DFT results

Q: What does r2SCAN meta-GGA give for a substitutional Zr impurity at the Cd site (ZrCd) in hexagonal cadmium telluride (1 out of 18)?
A: The unit cell dimension a is 4.646 Å, the unit-cell parameter c is 7.614 Å, the average distance from the dopant site to its 4 nearest neighbors is 2.870 Å and the ΔV_atom/V_atom is 0.869 %.

Task: estimate the r2SCAN0 result for a substitutional Cl impurity at the Br site (ClBr) in MnScCsBr6 (P312) (Cl doping level: 5.56%).
Answer: calculated widest gap in the density of states around EF 5.234 eV, calculated HOMO-LUMO energy gap ΔEHL 5.234 eV, M_tot per cell 15 Bohr magnetons and largest local spin magnetic moment μ_spin 4.610 Bohr magnetons

Q: What does DFT (PBEsol) give for the (100) InScSr surface (P4/nmm) (4.9 Å thin film)?
A: The density of states within about 0.2 eV of the Fermi energy is 0.913 states/eV per atom.

Task: estimate the N12-SX result for the (110) surface of In2AlAs3 (Cmc21) (12.4 Å film).
Answer: calculated direct band gap 1.865 eV